CdZn₂TeBr₄ (#119) by HSE06 -> calculated energy band gap 2.7 eV
Lu₂GeSiO₇ (#8), temperature: 300 by Boltzmann equation in PET-MAD, on a structure that the potential relaxed and DFT didn't -> Tr(κL)/3 at room temperature (BTE, ML interatomic potential) 3.74 W/(m K), κL along the highest-κL direction (BTE, MLIP, 300 K) 4.55 W/(m K), smallest principal value of the MLIP-based BTE lattice thermal conductivity tensor at room temperature 3.33 W/(m K), κL,max/κL,min at room temperature (MLIP, BTE) 1.37, mean lattice contribution to the thermal conductivity at room temperature with all elements monoisotopic (Boltzmann equation, machine-learnt potential) 3.74 W/(m K), mean relative phonon linewidth at room temperature (BTE, machine-learning potential) 3.01 %
YRuGeH (P4/nmm) by r2SCAN, from the Fermi surface -> average plasma frequency 2.81 eV
Sn₂GeTe₃ (#36), temperature: 300 by r2SCAN+rVV10 -> lattice contribution to the thermal conductivity at room temperature, maximized over direction (Boltzmann equation, r2SCAN functional) 1.58 W/(m K), average LTC at room temperature excluding isotope scattering, from r2SCAN Boltzmann transport calculations 1.09 W/(m K), four-phonon (4ph) share of scattering among the phonons responsible for heat transport at room temperature from the Peierls–Boltzmann equation in r2SCAN 16.4 %, phonon mean free path at 50% cumulative lattice thermal conductivity at room temperature (BTE, r2SCAN) 13.1 nm, κ_lat along the a axis at room temperature from the phonon Boltzmann equation in r2SCAN 1.58 W/(m K), κph(300 K) parallel to b from the Peierls–Boltzmann equation at the r²SCAN level 0.52 W/(m K)
ZrMoGe (P-62m) by r2SCAN -> maximum atomic magnetic moment μ_max 0.58 μ_B, magnetisation μ0M 0.17 T, absolute spin polarisation at the Fermi level 52 %, E(lowest non-FM order) − E(FM) 19 meV per magnetic atom
Sc3AlTa4O16 (P-1) by r2SCANh -> magnetic moment per atom 0.0 μB per atom
Rb₄Re₂O₉ (#15) by r2SCAN0 -> calculated energy band gap 5.0 eV
ReGaGe (#107) by HSE06 -> calculated minimum direct band gap 0.89 eV
Cs₂PbGe (#120) by r2SCAN -> modulus of rigidity (G) 6 GPa, elastic modulus 16 GPa
Na₅Ge₂Se₅(001) (#2) by r2SCAN+rVV10 -> VBM depth below vacuum 4.5 eV
Li2HgSiO4 (I-42m) by r2SCAN -> magnetic moment per atom 0.0 μB per atom
HfNb₄Mo(103) (#123) by PBEsol -> work function φ 4.6 eV
rock salt CoO (#225) by a learned potential, Reuss's bound at 300 K, on a structure that the potential relaxed and DFT didn't -> MLIP-predicted bulk modulus (Reuss average) at room temperature 184.8 GPa; vs experiment: bulk modulus = 185 GPa (NaCl type)
MgHf₃Co₄Sb₄ (#215) by r2SCAN -> cell volume per atom 18 Å³ per atom
Hf₄CN₃ (#186) by r2SCAN -> bulk modulus K 268 GPa
Cu₂Ag₆Zn₃Si₂ (#217) by r2SCAN, quasi-harmonic to first order -> average linear CTE at room temperature (r2SCAN) 20.7 ×10⁻⁶ K⁻¹, average Grüneisen parameter at room temperature (r2SCAN) 2.52, constant-volume thermal pressure coefficient at room temperature from the r2SCAN functional 6.60 MPa/K
CuAu₂TaTe₄ (#111), temperature: 300 by r2SCAN -> lattice thermal conductivity along the c axis at room temperature (BTE, r2SCAN) 2.33 W/(m K)
Li3PtGe2 (I41/amd) by phonons alone in r2SCAN, at 300 K -> electron λ_mfp (300 K, r2SCAN) 7.5 nm
Ca₃InO (#221) by r2SCAN -> formation energy per atom -1.6 eV/atom
LiBe₅NOF₁₂ (#8) by HSE06+D3 -> formation energy per atom -2.9 eV/atom
Ti₄BN₂ (#63) by r2SCAN -> magnetic moment per atom 0.0 μB per atom
Pd₅Ag₃Au₄ (#25) by r2SCAN -> formation energy per atom -0.1 eV/atom
Ba4Bi2O (I4mm) by r2SCAN+rVV10 -> formation energy per atom -1.7 eV/atom
Ge₅SbTe₄ (#139) by r2SCAN+rVV10 -> mass per unit volume 6.47 g/cm^3, formation energy with respect to competing phases 100 meV atom⁻¹, E_coh 3.28 eV/atom, density of states at the Fermi energy 0.28 per eV per atom